{"formula": "cubic ordered InSb0.25P0.75", "sg": "P-43m", "xc": "PBE+D3", "energy of mixing from InP and InSb in the F-43m structure [meV/atom]": 39.12}